Task: estimate the DFT (r2SCAN) result for a CaSi/Si (110) Schottky junction, with Y segregation.
Answer: interface energy E_int 0.08 J/m2